DFT results

| crystal | space group | case | method | remark | result |
|---|---|---|---|---|---|
| Al₃Hf₁₂Sn | P4/mmm | - | r²SCAN | - | unit-cell parameter a 4.321 angstrom; c 17.56 angstrom |
| Sn4Ge4SeTe7 | P1 | neutral Sn-on-Te antisite (site 6 of 7), 32-atom cell, from the pure elements | GGA-PBEsol | doubtful | defect formation enthalpy ΔH_f 1.03 eV |